Computed values

| crystal | space group | system | theory | remark | ionization potential [eV] |
|---|---|---|---|---|---|
| Ca2HgBr6 | C2/m | two-dimensional crystal, 4-layer-thick film | rVV10 | - | 7.18 |
| CaCuSb | P63/mmc | (11-20) surface, 4.4 Å film | r²SCAN+SOC | - | 4.25 |
| (110)-oriented CaZnTeO5 surface | C2/c | 10.1 Å slab | HISS+SOC | - | 7.89 |
| (100)-oriented InGaSSe surface | Pmn2_1 | 5.8 Å slab | DFT (LDA) | - | 5.45 |
| ScTlGeCl6 | - | (11-20) film, about 10 Å thick (on the ordered crystal's own axes), with I for the outermost Cl | hybrid DFT (HSE06) | - | 7.10 |
| (010)-oriented Al3B2P4As surface | Cm | 5.3 Å slab | r²SCAN+D3(BJ) | - | 5.43 |
| (110)-oriented AuSbTe surface | C2/c | 8.4 Å slab | DFT-PBEsol | - | 4.80 |
| LiP | P21/c | (010) surface, 4.9 Å film | HLE17 | - | 5.03 |
| Mg2BN2Br | - | thin (010)-oriented layer, film thickness ~10 Å | hybrid DFT (HSE06) | - | 5.98 |
| (110)-oriented In2NAs surface | Pmc2_1 | 10.1 Å slab | DFT-PBEsol | - | 5.05 |
| Hg5S2Te3 | I-4m2 | (100) surface, 4.4 Å film | hybrid DFT (HSE06) | doubtful: the cells may differ in a second way, such as a distortion that only some of them made, so their differences needn't come from the stated change | 5.48 |
| (11-20)-oriented BeHgS2 surface | R3m | 3.7 Å slab | MS-PBEl | - | 6.32 |
| (10-11)-oriented diindium tritelluride surface | R-3c | 9.2 Å slab | DFT (r2SCAN) | - | 5.61 |
| Re2STe3 | P-1 | sheet, 1 layer | r²SCAN+D3(BJ)-ATM | - | 5.00 |
| (100)-oriented Ca2MgO3 surface | Immm | 9.7 Å slab | hybrid DFT (HSE06) | - | 4.62 |
| (110)-oriented ordered MgS0.5Se0.5 surface | I-42d | 12.3 Å slab | DFT (r2SCAN) | - | 6.49 |
| (010)-oriented hafnium germanate surface | Cmmm | 6.6 Å slab | DFT (r2SCAN) | - | 7.85 |
| KCNS | Pbcm | (010) surface, 13.1 Å film | HSE06@PBE | - | 6.64 |
| (101)-oriented Ge2Si surface | I4_1/amd | slab thickness 3.9 Å, H-passivated | HSE06@PBE | - | 5.32 |
| (11-20)-oriented CsRbY2Se4 surface | P-6m2 | 10.4 Å slab | mBEEF | - | 4.40 |
| (110)-oriented magnesium germanium nitride surface | I-42d | 5.0 Å slab | DFT (r2SCAN) | - | 5.26 |
| PoHgSe2 | C2/m | sheet, 1 layer | HSEsol | - | 5.91 |
| (010)-oriented Ga2SSe2 surface | Cm | 7.5 Å slab | hybrid DFT (HSE06) | - | 6.69 |
| (11-20)-oriented SrZnBiH surface | P3m1 | 9.0 Å slab | DFT (r2SCAN) | - | 4.41 |
| Pb4CdS5 | I4 | (110) surface, 12.9 Å film | TM | - | 4.54 |
| (11-20)-oriented CsICl6 surface | R-3m | 5.0 Å slab | hybrid DFT (HSE06) | - | 7.72 |
| PdNiF6 | R-3 | (10-10) surface, 5.7 Å film | HSE12 | - | 8.60 |
| (110)-oriented nickel molybdate surface | Cmcm | 9.4 Å slab | HISS | - | 6.87 |
| (110)-oriented caesium calcium bromide surface | Cmcm | 12.4 Å slab | DFT (LDA) | - | 6.46 |
| (100)-oriented BiAlO3 surface | Pnma | 8.1 Å slab | BEEF-vdW | - | 5.85 |
| (010)-oriented ordered Bi2S1.5Se1.5 surface | Pmc2_1 | 11.5 Å slab | DFT-PBEsol | - | 5.54 |
| (100)-oriented ordered AgTe0.5S0.5 surface | Cmc2_1 | 8.9 Å slab | DFT (r2SCAN) | - | 5.07 |